DFT results

Task: estimate the OFR2 result for Mg4Te3O (P-43m, #215).
Answer: average electron effective mass 0.18 m_e

Q: What does mBEEF give for Ag2Cd2In2TeSe5 (P1)?
A: The average electron effective mass is 0.07 m_e.